Simulation summary

At the PET-OMat-S (machine-learned potential) level, CuSe2Y (space group Pnma) shows a lowest optical phonon at the zone centre (negative if imaginary) of 28.23 cm⁻¹, a mean lattice thermal conductivity at 300 K of 1.002 W/(m K) and a mean lattice thermal conductivity at 300 K with a single isotope of each element of 1.004 W/(m K). According to PET-MAD-S 1.6 (machine-learned potential), Mo6NbTa (space group P4/mmm) ((100) biaxial strain, ε_∥ = +2%, ε_⊥ = 0) has a lowest optical phonon at the zone centre (negative if imaginary) of 104.3 cm⁻¹.